C4F6 (R-3m)
functional: HSE06+D3
remark: doubtful: two programs disagree under rVV10
lattice constant a: 7.750 Å
lattice constant c: 8.021 Å

wurtzite InSb (P6₃mc), +3.38% [112̄0]/[0001] shear strain
functional: PET-MAD-S 1.6 (machine-learned potential)
energy relative to the unstrained cell: 2.072 meV/atom
shear stress: 0.561 GPa

Li₂CN₂ (I4/mmm), +1% isotropic strain within the (001) plane
functional: DFT-PBEsol
lowest optical phonon at the zone centre (negative if imaginary): 286.6 cm⁻¹
mean electronic relative permittivity: 2.743
long-wavelength refractive index (mean over directions): 1.656
birefringence (extraordinary less ordinary index): 0.450

Y₄AlAs₅ (I4/m)
functional: DFT-PBEsol
volume: 23 Å³/atom